We ran DFT-LDA on BaCaScTaO6 (#216) (remark: doubtful: the cell and its end members may not have kept one structure) and found that its energy of mixing ΔE_mix (reference states: Ba2ScTaO6 and Ca2ScTaO6, both in space group Fm-3m) is 11.29 meV per atom.